First-principles data

crystal	system	functional	remark	Ti 2p3/2 BE shift from the substrate signal [eV]
clean TiN(100) surface	surface Ti atom (bonded to 5 N, and to Cl of the adsorbate; 0.1 Å above the adsorbate-free surface's top heavy atom) beside adsorbed atomic Cl, adsorbate coverage of 0.86 per nm²	RPBE ΔSCF on r²SCAN+rVV10 geometries	its lab check passed, but had no case like this	0.44